DFT results

Ir4Ni in No. 71; r2SCAN meta-GGA; density 20.27 g/cc; energy relative to competing phases 19 meV atom⁻¹; E_coh 6.62 eV/atom; density of states at the Fermi energy 1.06 per eV per atom
trirutile Cr2MoO6; r2SCAN+U+rVV10; maximum atomic magnetic moment μ_max 2.35 μ_B; net magnetization 0.00 T; lowest energy among non-FM spin configurations, referenced to FM -9 meV per magnetic atom
CdGd3N in No. 221; r2SCAN meta-GGA; magnetic moment per atom 0.0 μ_B/atom
MnO3Tc in No. 161; r2SCAN+U; lowest energy among non-FM spin configurations, referenced to FM -166 meV per magnetic atom